At the r2SCAN+rVV10 level, YbSnBr4 [P2/m] shows a layer thickness between outermost nuclei of 3.30 Å, a layer spacing in the crystal of 6.27 Å and a shortest contact between layers of 3.83 Å.
At the HSE06 hybrid DFT level, Al vacancy in GaAlN2 [I-42d] shows a transition level above valence band (-2/-3) of 2.97 eV and a transition level below conduction band (-2/-3) of 1.26 eV.
According to HSE06 hybrid DFT, an As–C defect pair (As_Si–C_O) in alpha-quartz silica [#154] (remark: As_Si–C_O(+4) may not be converged; As_Si–C_O can rearrange into a lower defect; the host may rearrange around As_Si–C_O(+4)) has a metastable transition level above valence band (+4/+3) of 0.73 eV and a metastable transition level below conduction band (+4/+3) of 7.05 eV.
According to r2SCAN with HSE06 band edges, S vacancy in CdBeS2 [Pna21] (site 4a at 0.11 0.15 0.59) (remark: further charges may be stable) has a transition level above valence band (+2/0) of 1.53 eV, a transition level below conduction band (+2/0) of 2.06 eV, a transition level above valence band (0/-2) of 3.60 eV and a transition level below conduction band (0/-2) of 0.00 eV.
At the HSE06 hybrid DFT level, I on Se's site in BaSe3 [P-421m] (site 4e at 0.19 0.69 0.48) shows a transition level above valence band (+1/0) of 1.01 eV, a transition level below conduction band (+1/0) of 0.91 eV, a transition level above valence band (0/-1) of 1.43 eV and a transition level below conduction band (0/-1) of 0.48 eV.
At the r2SCAN with HSE06 band edges level, C substituting for O in CuNbO3 (copper niobium oxide) [#12] (site 4i at 0.13 0 0.44) (remark: further charges may be stable) shows a transition level above valence band (+4/+3) of 0.73 eV, a transition level below conduction band (+4/+3) of 1.47 eV, a transition level above valence band (+3/+2) of 0.97 eV, a transition level below conduction band (+3/+2) of 1.24 eV, a transition level above valence band (+2/-2) of 0.99 eV and a transition level below conduction band (+2/-2) of 1.21 eV.
At the HSE06 hybrid DFT level, Sb substituting for Ge in Rb2GeS3 [#12] shows a transition level above valence band (+1/0) of 1.85 eV, a transition level below conduction band (+1/0) of 1.54 eV, a transition level above valence band (0/-1) of 1.91 eV and a transition level below conduction band (0/-1) of 1.49 eV.
According to r2SCAN meta-GGA, a vacancy of Si next to interstitial H in Si2N2O [Cmc21] (remark: v_Si(-3) may not be converged; v_Si can rearrange into a lower defect) has a binding energy (positive if they attract) (v_Si(-3) + H_i(+1) → v_Si–H_i(-2)) of 4.16 eV.